First-principles data

Crystal, Symmetry, Case, Method, Remark, Result
tetragonal SnSi2Ge3, #119, -, SevenNet-0 (machine-learned potential), -, lowest optical phonon frequency at Γ (imaginary shown as negative) 63.02 1/cm
monoclinic Cu4CdMgSi2Se8, #6, -, MACE-MPA-0 (machine-learned potential), -, "speed of sound (shear waves, polycrystal) 2.022 km s⁻¹; Debye temperature from elastic constants 238.0 K"
Ge3Si, P-6m2, "neutral Ge vacancy (next to 1 Ge and 3 Si), 32-atom cell, Si-rich", r²SCAN, -, defect formation energy 3.39 eV
trigonal ordered In0.5Ga0.5P, #156, "Zn(Ga) defect (site 1 of 3), 1-in-9 replacement", PBE, doubtful, total spin moment m_s of the cell 0.244 μB; largest local spin magnetic moment μ_spin 0.016 μB